{"compound": "the gas-phase reaction BiCl2(OiPr) → BiCl2 + OiPr", "method": "a collision-limit estimate on r2SCAN-D4//PBE0-D3(BJ)", "remark": "not checked against measurements", "log10 of the upper limit to the high-pressure-limit rate constant (s⁻¹) at 200 °C": -7.9, "log10 of the upper limit to the high-pressure-limit rate constant (s⁻¹) at 300 °C": -3.1, "log10 of the upper limit to the high-pressure-limit rate constant (s⁻¹) at 400 °C": 0.3}
{"compound": "gas-phase reaction Cr(CO)5(OH2) → Cr(CO)5 + H2O", "method": "a collision-limit estimate on ωB97M(2)//PBE0-D3(BJ)", "remark": "not checked against measurements; a structure keeps a stray imaginary mode", "log10 of the upper limit to the high-pressure-limit rate constant (s⁻¹) at 200 °C": 7.4, "log10 of the upper limit to the high-pressure-limit rate constant (s⁻¹) at 300 °C": 9.0, "log10 of the upper limit to the high-pressure-limit rate constant (s⁻¹) at 400 °C": 10.1}
{"compound": "gas-phase reaction PbH → Pb + H", "method": "a collision-limit estimate on ωB97M-V//PBE0-D3(BJ)", "remark": "not checked against measurements; spin-orbit coupling is treated only roughly", "log10 of the upper limit to the high-pressure-limit rate constant (s⁻¹) at 200 °C": -5.7, "log10 of the upper limit to the high-pressure-limit rate constant (s⁻¹) at 300 °C": -2.2, "log10 of the upper limit to the high-pressure-limit rate constant (s⁻¹) at 400 °C": 0.2}
{"compound": "gas-phase reaction WI → W + I", "method": "a collision-limit estimate on ωB97M(2)//PBE0-D3(BJ)", "remark": "not checked against measurements; a ground state's spin is unsure", "log10 of the upper limit to the high-pressure-limit rate constant (s⁻¹) at 200 °C": -17.8, "log10 of the upper limit to the high-pressure-limit rate constant (s⁻¹) at 300 °C": -12.2, "log10 of the upper limit to the high-pressure-limit rate constant (s⁻¹) at 400 °C": -8.3}